{"compound": "PdScLiGe", "space_group": "F-43m", "method": "r²SCAN", "formation energy [eV per atom]": -0.79}
{"compound": "potarite (HgPd)", "experiment": "formation enthalpy -11.3 kcal/mol", "method": "r²SCAN", "formation energy [eV per atom]": -0.23}
{"compound": "AlAu6Ge", "space_group": "I4/mmm", "method": "r²SCAN", "formation energy [eV per atom]": -0.04}
{"compound": "Ga2PdSc2", "space_group": "P4/mbm", "method": "r²SCAN", "formation energy [eV per atom]": -0.80}
{"compound": "MnCu4S5", "space_group": "I-4", "method": "r²SCAN", "formation energy [eV per atom]": -0.44}
{"compound": "Na3CoAsO7C", "space_group": "P21", "method": "r2SCAN+U", "formation energy [eV per atom]": -1.81}
{"compound": "ordered Mg0.75Cd0.25", "space_group": "P63/mmc", "experiment": "formation enthalpy -22.6 kJ/mol for Mg3Cd (DO19)", "method": "r²SCAN", "formation energy [eV per atom]": -0.08}
{"compound": "Fe3O4", "space_group": "P2/m", "experiment": "Fe3O4 (cubic, Fd-3m): formation enthalpy -1117 kJ/mol (293 K)", "method": "r2SCAN+U", "formation energy [eV per atom]": -1.64}
{"compound": "ZrAg2F7", "space_group": "C2/c", "method": "r²SCAN", "formation energy [eV per atom]": -2.66}
{"compound": "Y5Sb2P", "space_group": "Pnma", "method": "r2SCAN+rVV10", "formation energy [eV per atom]": -1.23}
{"compound": "C15H14O3", "space_group": "Pc", "method": "r2SCAN+rVV10", "formation energy [eV per atom]": -0.14}
{"compound": "MgP2", "space_group": "Cmce", "method": "r²SCAN", "formation energy [eV per atom]": -0.47}